Calculated properties

CdH4Pb [P4/mmm]
functional: MACE-MPA-0 (machine-learned potential)
volume: 12.8 Å³ per atom